First-principles data

crystal & system & functional & remark & result \\
\hline
amorphous SiO2 with 4.1 OH/nm² & reaction [C5H9O2]* + Mo(CO)6 → [C5H9O2]Mo(CO)5* + CO at a full inhibitor layer of pivalic acid (bound by tBuCOOH + OH* → C5H9O2* + H2O; 2.8 per nm²), supercell area 1.45 nm², p_gas = 10 Pa & transition-state theory on ωB97M-V//r2SCAN+rVV10 & not checked against measurements; one patch of a glass that a learned potential made; the slab has a lower form; with estimated vibrations & log10 of the site-normalized net reaction rate in s⁻¹ at 150 °C, with competing channels neglected -10.3; log10 of the site-normalized net reaction rate in s⁻¹ at 250 °C, with competing channels neglected -8.3; log10 of the site-normalized net reaction rate in s⁻¹ at 350 °C, with competing channels neglected -6.9 \\
clean Ru(0001) & reaction Ta(NtBu)(NMe2)3 → Ta(NtBu)(NMe2)2* + NMe2* (Ta(NtBu)(NMe2)3 = (tert-butylimido)tris(dimethylamido)tantalum), supercell area 1.01 nm², p_gas = 10 Pa & transition-state theory on optB88-vdW//r2SCAN+rVV10 & r2SCAN+rVV10 missed its lab check on sticking probabilities; crowded by its periodic images; the product can fall back, so it assumes a further step that takes 1 s & log10 of the site-normalized net reaction rate in s⁻¹ at 150 °C, with competing channels neglected 4.1; log10 of the site-normalized net reaction rate in s⁻¹ at 250 °C, with competing channels neglected 3.8; log10 of the site-normalized net reaction rate in s⁻¹ at 350 °C, with competing channels neglected 3.5; log10 of the site-normalized net reaction rate in s⁻¹ at 450 °C, with competing channels neglected 3.2 \\
bare W(110) & reaction [C3H7O]* + HfCl4 → Cl* + [C3H7O]HfCl3 at a full inhibitor layer of isopropanol (bound by iPrOH → C3H7O* + ½ H2; 4.0 per nm²), 1.48 nm² cell, gas at 10 Pa & transition-state theory on rev-vdW-DF2//r2SCAN+rVV10 & not checked against measurements; a higher saddle may lie on the way; an unconfirmed saddle; the separated products may be too high; with estimated vibrations & log10 of the site-normalized net reaction rate in s⁻¹ at 150 °C, with competing channels neglected -14.0; log10 of the site-normalized net reaction rate in s⁻¹ at 250 °C, with competing channels neglected -11.5; log10 of the site-normalized net reaction rate in s⁻¹ at 350 °C, with competing channels neglected -9.8 \\
amorphous Si3N4 with 4.3 NH2 and 4.3 NH per 100 Å² of surface & reaction N-H* + Ru(tmm)(CO)3 → N-Ru(CO)3(tmm·H)* (Ru(tmm)(CO)3 = tricarbonyl(trimethylenemethane)ruthenium) at a full inhibitor layer of trichloro(propyl)silane (bound by Si(nPr)Cl3 + H* → SiC3H7Cl2* + HCl; 2.6 per nm²), supercell area 1.16 nm², p_gas = 10 Pa & transition-state theory on rev-vdW-DF2//r2SCAN+rVV10 & not checked against measurements; a higher saddle may lie on the way; from a constrained structure, not a true saddle; its edge-sharing tetrahedra may be unusually reactive; one patch of a glass that a learned potential made; the product can fall back, so it assumes a further step that takes 1 s; the slab has a lower form; with estimated vibrations & log10 of the site-normalized net reaction rate in s⁻¹ at 150 °C, with competing channels neglected -40.8; log10 of the site-normalized net reaction rate in s⁻¹ at 250 °C, with competing channels neglected -35.6; log10 of the site-normalized net reaction rate in s⁻¹ at 350 °C, with competing channels neglected -32.0 \\